First-principles data

When a hydroxyl's O at interstitial H (charge -1; with two electrons trapped on metals) in amorphous InGaZnO4 is calculated with DFT-r2SCAN (remark: such values missed their lab check; a learned potential made the glass; some sites may ionize in a larger cell; some sites aren't minima in HSE06; most sites include a lasting rearrangement of the glass; most sites are probably less stable than at charge +1), the average magnitude of C_Q = e²qQ/h for ¹⁷O over the 7 sites with a bonding environment of 1 Ga and 1 Zn is 5.48 MHz, the average magnitude of C_Q = e²qQ/h for ¹⁷O over the 3 sites with a bonding environment of 1 Ga and 2 Zn is 5.59 MHz, the average magnitude of C_Q = e²qQ/h for ¹⁷O over the 5 sites with a bonding environment of 2 In and 1 Zn is 5.28 MHz, the average magnitude of C_Q = e²qQ/h for ¹⁷O over the 11 sites with a bonding environment of 1 In and 1 Ga is 6.09 MHz, the size of the quadrupole coupling C_Q of ¹⁷O (mean over the 5 sites where it's bonded to 1 In, 1 Ga and 1 Zn) is 5.46 MHz and the average magnitude of C_Q = e²qQ/h for ¹⁷O over the 3 sites with a bonding environment of 1 In and 1 Zn is 6.37 MHz. We ran transition-state theory on HSE06-D3(BJ)//r2SCAN+rVV10 on the reaction Mo(cht)(CO)3 → Mo(cht)(CO)2* + CO (Mo(cht)(CO)3 = tricarbonyl(cycloheptatriene)molybdenum) at a full inhibitor layer of (dimethylamino)trimethylsilane (bound by SiMe3(NMe2) + H* → SiC3H9* + C2H7N; 2.8 per nm²) on amorphous SiO2 surface with an OH density of 4.1 nm⁻² (1.45 nm² cell, gas at 10 Pa) (remark: not checked against measurements; a spectator ligand has slipped on or left its metal; from a constrained structure, not a true saddle; one patch of a glass that a learned potential made; the slab has a lower form; with estimated vibrations) and found that its log10[k(250 °C)/s⁻¹] for the adsorbed precursor state reacting is -15.8.